Computed values

Ni3Ru3MoTi (space group P4mm) | rVV10 | density of states within about 0.2 eV of the Fermi energy 0.841 states/eV per atom
Nb3TiC2 (space group P3m1) | DFT (LDA) | density of states within about 0.2 eV of the Fermi energy 0.744 states/eV per atom
Ni2In (space group Fd-3m), on the lattice of Cu2In | DFT (PBEsol) | density of states within about 0.2 eV of the Fermi energy 1.439 states/eV per atom | largest on-site spin moment 0.000 μ_B
Zr2As (space group I4/mmm) | DFT (r2SCAN) | density of states within about 0.2 eV of the Fermi energy 0.580 states/eV per atom
T′-PdLa2O4 (space group I4/mmm) | vdW-DF2 | density of states within about 0.2 eV of the Fermi energy 0.526 states/eV per atom
HfNaS2 (space group R-3m) | DFT (r2SCAN) | density of states within about 0.2 eV of the Fermi energy 0.331 states/eV per atom | avg. Fermi velocity v_F 6.140 10⁵ m/s | orientationally averaged unscreened plasma frequency 4.205 eV | Drude ħω_p (ab-plane component) 5.055 eV | c-axis unscreened plasma energy 1.396 eV | direction-averaged ρλ 17.95 10⁻¹⁶ Ω m²
MoAg (space group Amm2) | vdW-DF-cx | density of states within about 0.2 eV of the Fermi energy 0.664 states/eV per atom
CuSr2O4 (space group I4/mmm) | DFT (LDA) | density of states within about 0.2 eV of the Fermi energy 0.635 states/eV per atom